B2Al4P3Sb3 in P-4m2; HSE06; mean electron mass 0.24 m_e
As1 H4 O8 P1 Tl2 in No. 5, on the lattice of Cs2H4AsPO8; PBEsol; mean electron mass 1.36 m_e
cubic NaTaO$_3$; HSE06 (remark: doubtful); mean electron mass 0.40 m_e
C$_9$H$_4$Cl$_3$IO in No. 2; LDA; mean electron mass 3.02 m_e
Al1 Ga1 In1 Te3 in No. 8, +2.4% biaxial strain in the (001) plane; rev-vdW-DF2; mean electron mass 0.22 m_e
ordered AlP$_{0.5}$As$_{0.5}$ in No. 31, +1.2% uniaxial strain along [010]; mBJ; mean electron mass 0.35 m_e
TiPtSn2S8 in P2/m; rev-vdW-DF2 (remark: doubtful: the gap is so narrow that the bands may be inverted); mean electron mass 1.00 m_e
Ca2 F2 S1 in No. 164; PBEsol; mean electron mass 0.63 m_e
CH$_4$N$_2$Se in No. 113, +1% biaxial strain in the (001) plane; rVV10; mean electron mass 1.76 m_e
Al4 As2 Ga1 In1 P4 in No. 8, +4.5% uniaxial strain along [001]; r2SCAN; mean electron mass 0.35 m_e
C8H4N2S2 in P21/c; rVV10 (remark: doubtful); mean electron mass 4.38 m_e
Br1 O4 Sc3 in No. 123; WC (remark: doubtful); mean electron mass 0.97 m_e
4H-GeC in No. 186, -1.5% uniaxial strain along [0001]; LMBJ; mean electron mass 0.38 m_e
Al1 La1 O5 Ti1 in No. 15, +1.5% biaxial strain in the (001) plane; HSE06 (remark: doubtful); mean electron mass 1.27 m_e
BaSrBi4O12 in C2/m, +1.6% biaxial strain in the (001) plane; optPBE-vdW; mean electron mass 0.42 m_e
Ag2 C2 O6 Pb1 in No. 147; mBEEF; mean electron mass 1.23 m_e
Cu6 Nb1 Te8 V1 in No. 115; AK13 (remark: doubtful); mean electron mass 1.57 m_e
Ba1 Cd2 Cs2 S4 in No. 12; TASK; mean electron mass 0.45 m_e
LuCuO2 in R-3m; TASK; mean electron mass 0.70 m_e
MgCdBe2Te4 in P3m1; TASK (remark: doubtful); mean electron mass 0.27 m_e
C1 Cl2 F3 I1 in No. 64; r²SCAN+D3(BJ) (remark: doubtful); mean electron mass 3.37 m_e
ordered Mg$_{0.2}$Zn$_{0.8}$O in No. 71, +2% biaxial strain in the (001) plane, other dimensions held; r2SCAN; mean electron mass 0.23 m_e
Cd5 Hg1 S5 Se1 in No. 8; LDA; mean electron mass 0.06 m_e
AgAlZrTe4 in I-4; PBEsol; mean electron mass 0.53 m_e
ordered Cd$_{0.125}$Mg$_{0.875}$S$_{0.75}$Se$_{0.25}$ in No. 156; AK13; mean electron mass 0.63 m_e
La2HfN2S2 in I4/mmm; PBEsol+SOC (remark: doubtful); mean electron mass 0.25 m_e
TeBr in P-1; r²SCAN+D3(BJ); mean electron mass 0.31 m_e
Hf2 S4 Se2 Sn1 in No. 156; HSE06+D3; mean electron mass 0.48 m_e
In4SnTe4 in Pa-3; HSE06; mean electron mass 0.11 m_e
S2 Se2 Sn1 Zr1 in No. 81, +0.8% biaxial strain in the (110) plane; r2SCAN; mean electron mass 0.64 m_e
Ca1 Cs2 O4 Sn1 in No. 10; r2SCAN; mean electron mass 0.34 m_e
Ni1 O3 Se1 in No. 62, -3% biaxial strain in the (001) plane; r²SCAN+rVV10 (remark: not the ground state; doubtful); mean electron mass 2.33 m_e